First-principles data

MgZnO2 [Pmn21, orthorhombic], -0.8% equibiaxial strain in (001) | PBE | static dielectric constant: 7.7
perovskite potassium magnesium trifluoride | PBEsol | static dielectric constant: 6.8; vs measured: static permittivity = 5.98
t-zirconium oxide | PBE | static dielectric constant: 92.2; vs measured: static permittivity = 26 (tetragonal, ceramic, 298 K, at 100 kHz)
GaAlN2 [Pmc21, orthorhombic] | PBE | static dielectric constant: 9.7